Calculated properties

[hybrid DFT (HSE06)] monoclinic SiTeS (#14): calculated Eg (direct) = 2.75 eV, calculated E_gap with SO coupling = 2.64 eV